{"formula": "a-InGaZnO (In:Ga:Zn = 5:1:6)", "case": "Zn atom (bonded to 4 O at 1.90 to 1.99 Å), defect-free quenched configuration #6", "xc": "HSE06 on r²SCAN geometries", "remark": "such values missed their lab check; a learned potential made the glass", "⁶⁷Zn quadrupolar coupling constant C_Q [MHz]": 22.5}
{"formula": "(111) surface of germanium with every outermost atom terminated by a single hydrogen atom", "case": "etch step (*Ge)GeH2(OH) + H2O(g) → *GeH + GeH2(OH)2(g) (H2O breaking the last Ge-Ge back bond), 1.25 nm² surface cell", "xc": "HSE06-D3(BJ)//r²SCAN+rVV10", "remark": "r2SCAN+rVV10 missed its lab check on barriers", "energy barrier from the adsorbed reactants to the transition state [eV]": 1.60, "barrier height relative to the separated reactants [eV]": 1.30, "reverse barrier from the adsorbed products [eV]": 1.09}